Computed values

Compound; Case; Functional; Remark; log10 of the pseudo-first-order Eyring rate constant per bond in s⁻¹ at 80 °C and 1 mol/L etchant
Si-O bond breaking by H₂F₃⁻(aq) in SiO₂ modeled as a Si(OH)F₂-OSi(OH)₃ cluster; 3 additional explicit H₂O, etchant at 1 mol L⁻¹, associative reaction path; PBE0-D3(BJ)/SMD//B3LYP-D4; "this method missed its lab check; the change with temperature is unreliable"; 7.9